DFT results

uncovered (111) face of rhodium, As atom (bonded to 3 Rh of the surface) of reacted AsH3 (split into As (on Rh) and 3 × H (on Rh)), adsorption density 1.01 nm⁻² | r²SCAN+rVV10 (remark: other products may be lower) | As(adsorbate)-Rh(surface) bond distance: 2.36 angstrom | vertical distance above the highest heavy atom of the adsorbate-free surface: 1.9 angstrom